DFT results

CsCl-type ZnLu; PBEsol with the coupling to phonons; Sommerfeld coefficient: 5.68 mJ/(mol K²)
Zn₄ScY₃ (No. 229); PBEsol with the coupling to phonons; Sommerfeld coefficient: 47.66 mJ/(mol K²)
Hf2MoB2 (Cmmm); PBEsol with the coupling to phonons; Sommerfeld coefficient: 10.88 mJ/(mol K²)
Ga₅Sr₅Si₃H₂ (No. 160); PBEsol with the coupling to phonons; Sommerfeld coefficient: 18.98 mJ/(mol K²)
BaMo2P2 (Immm); PBEsol with the coupling to phonons; Sommerfeld coefficient: 5.04 mJ/(mol K²)
AuSr₂Ba (No. 166); PBEsol with the coupling to phonons; Sommerfeld coefficient: 15.67 mJ/(mol K²)
TiZrN₂ (No. 166); PBEsol with the coupling to phonons; Sommerfeld coefficient: 6.07 mJ/(mol K²)
HgSr (No. 221); PBEsol with the coupling to phonons; Sommerfeld coefficient: 3.97 mJ/(mol K²)
Mo₂PH (No. 194); PBEsol with the coupling to phonons; Sommerfeld coefficient: 3.63 mJ/(mol K²)
Be₃Pd₂Sc (No. 191); PBEsol with the coupling to phonons; Sommerfeld coefficient: 16.06 mJ/(mol K²)
PtSrN (No. 131); PBEsol with the coupling to phonons; Sommerfeld coefficient: 2.25 mJ/(mol K²)
LaIrGa (I41md); PBEsol with the coupling to phonons; Sommerfeld coefficient: 7.95 mJ/(mol K²)
BeLa₂N₂ (No. 139); PBEsol with the coupling to phonons; Sommerfeld coefficient: 10.53 mJ/(mol K²)
Rh₄MgY (No. 216); PBEsol with the coupling to phonons; Sommerfeld coefficient: 14.04 mJ/(mol K²)
OsZrP (No. 189); PBEsol with the coupling to phonons; Sommerfeld coefficient: 17.39 mJ/(mol K²)
In₄Tl₄IrAc₂ (No. 123); PBEsol with the coupling to phonons; Sommerfeld coefficient: 13.74 mJ/(mol K²)
RaNa₂ (No. 194); PBEsol with the coupling to phonons; Sommerfeld coefficient: 5.02 mJ/(mol K²)
Zr2Cu (I4/mcm); PBEsol with the coupling to phonons; Sommerfeld coefficient: 29.20 mJ/(mol K²)
ThPo (No. 221); PBEsol with the coupling to phonons; Sommerfeld coefficient: 2.54 mJ/(mol K²)
Ti2Ta2Cu3 (P6/mmm); PBEsol with the coupling to phonons; Sommerfeld coefficient: 27.46 mJ/(mol K²)
SrCu2 (P6/mmm); PBEsol with the coupling to phonons; Sommerfeld coefficient: 3.14 mJ/(mol K²)
L12 AlZr₃; PBEsol with the coupling to phonons; Sommerfeld coefficient: 8.43 mJ/(mol K²)
SnBa₂Sb₂ (No. 71); PBEsol with the coupling to phonons; Sommerfeld coefficient: 9.20 mJ/(mol K²)
Ru₂AcAs₂ (No. 139); PBEsol with the coupling to phonons; Sommerfeld coefficient: 13.01 mJ/(mol K²)
AlCaLi (No. 74); PBEsol with the coupling to phonons; Sommerfeld coefficient: 4.86 mJ/(mol K²)
In₂MgLu (No. 63); PBEsol with the coupling to phonons; Sommerfeld coefficient: 5.01 mJ/(mol K²)
Rh2IrH (P-3m1); PBEsol with the coupling to phonons; Sommerfeld coefficient: 12.90 mJ/(mol K²)
Zr2Nb3Se (P4/nmm); PBEsol with the coupling to phonons; Sommerfeld coefficient: 29.28 mJ/(mol K²)
BeTcSc₂ (No. 225); PBEsol with the coupling to phonons; Sommerfeld coefficient: 11.37 mJ/(mol K²)
AlTi₂Sb₃ (No. 115); PBEsol with the coupling to phonons; Sommerfeld coefficient: 8.35 mJ/(mol K²)
SnThSb (No. 129); PBEsol with the coupling to phonons; Sommerfeld coefficient: 6.76 mJ/(mol K²)
IrKAs (No. 129); PBEsol with the coupling to phonons; Sommerfeld coefficient: 6.37 mJ/(mol K²)